DFT results

| crystal | case | functional | remark | result |
|---|---|---|---|---|
| clean (0001) surface of ruthenium | reaction Ru(cymene)(chd) → C16H21Ru* + H* (by C-H scission; Ru(cymene)(chd) = (1,3-cyclohexadiene)(p-cymene)ruthenium) at a full inhibitor layer of bis(dimethylamino)dimethylsilane (bound by SiMe2(NMe2)2 → SiC6H17N2* + ½ H2; 1.9 per nm²), less one molecule per cell,, 1.57 nm² surface unit cell, gas-phase pressure of 10 Pa | transition-state theory on optB88-vdW//r2SCAN+rVV10 | not checked against measurements; a spectator ligand has slipped on or left its metal; assumes that the H is carried off; from a constrained structure, not a true saddle; the top may be a constrained point on the way into the layer; with estimated vibrations | log10(net TOF / s⁻¹) at 150 °C, without competing reactions -2.5; log10(net TOF / s⁻¹) at 250 °C, without competing reactions -0.2; log10(net TOF / s⁻¹) at 350 °C, without competing reactions -0.4 |
| clean (110) surface of tungsten | reaction [C5H7O2]* + MoF6 → F* + [C5H7O2]MoF5* at a full inhibitor layer of acetylacetone (enol) (bound by Hacac → C5H7O2* + ½ H2; 2.7 per nm²), 1.48 nm² surface unit cell, gas-phase pressure of 10 Pa | transition-state theory on r2SCAN+rVV10 | not checked against measurements; each molecule is taken to wait as the bound ion; from a constrained structure, not a true saddle; its electronic state is in doubt; the adsorbed precursor is ionized, so this holds only at about one per cell; the product can fall back, so it assumes a further step that takes 1 s; with estimated vibrations | log10(net TOF / s⁻¹) at 250 °C, without competing reactions -8.3; log10(net TOF / s⁻¹) at 400 °C, without competing reactions -8.3; log10(net TOF / s⁻¹) at 550 °C, without competing reactions -9.1 |
| methylated a-SiO<sub>2</sub> (SiOCH model) with 2.8 Si-CH<sub>3</sub> and 1.4 OH per nm² | reaction C4H11O3Si* + H* → C4H10 + H2O3Si* at a full inhibitor layer of butyltrihydroxysilane (bound by Si(nBu)(OH)3 → SiC4H11O3* + H*; 2.8 per nm²), surface cell area 1.45 nm² | transition-state theory on rev-vdW-DF2//r2SCAN+rVV10 | r2SCAN+rVV10 missed its lab check on layers' densities and losses; one patch of a glass that a learned potential made; the slab may have a lower form | log10(net TOF / s⁻¹) at 150 °C, without competing reactions -16.0; log10(net TOF / s⁻¹) at 250 °C, without competing reactions -10.5; log10(net TOF / s⁻¹) at 350 °C, without competing reactions -6.8; log10(net TOF / s⁻¹) at 450 °C, without competing reactions -4.1 |
| a-HfO<sub>2</sub> with an OH site density of 6.7 sites/nm² | reaction MoCl5 → MoCl4* + Cl*, 1.19 nm² surface unit cell, gas-phase pressure of 10 Pa | transition-state theory on ωB97M-V//r2SCAN+rVV10 | r2SCAN+rVV10 missed its lab check on sticking probabilities; includes a rearrangement of the surface; one patch of a glass that a learned potential made; other bonds change too | log10(net TOF / s⁻¹) at 150 °C, without competing reactions 4.2; log10(net TOF / s⁻¹) at 250 °C, without competing reactions 4.1; log10(net TOF / s⁻¹) at 350 °C, without competing reactions 4.1; log10(net TOF / s⁻¹) at 450 °C, without competing reactions 4.1 |